DFT results

Formula	Space group	Case	Functional	Calculated energy band gap [eV]
ordered GeSe$_{0.5}$Te$_{0.5}$	-	freestanding sheet	HSE06	1.05
CuBSeS	I212121	1 + 1 superlattice	HSE06	2.58
Li$_4$Ag	I4/m, tetragonal	-	HSE06	0.00
ordered Cs$_{0.5}$K$_{0.5}$GaPb	P4mm, tetragonal	-	OFR2	0.00